Simulation summary

At the HISS level, the (101) surface of Zr2Sn [I4/mcm] (8.7 Å film) shows a calculated band gap of 0.00 eV.

According to optB86b-vdW, a substitutional C impurity at the O site in α-tin monoxide [P4/nmm] (1 in every 16 substituted) (remark: doubtful: the average over energy may be far from the value at the Fermi level itself, and can even change the other way) has a density of states within about 0.4 eV of the Fermi level of 0.119 states/eV per atom.

At the PBEsol level, a (110)-oriented surface of inverse Heusler FeGaMn₂ [F4̄3m] (film thickness 6.0 Å) (remark: doubtful: the cells may be in different spin or electronic states, so their differences needn't come from the stated change) shows a largest spin moment on one atom of 3.205 μB.

At the r2SCAN level, In₃Zn₂ [P6₃/mmc] shows a density of states within about 0.4 eV of the Fermi level of 0.352 states/eV per atom.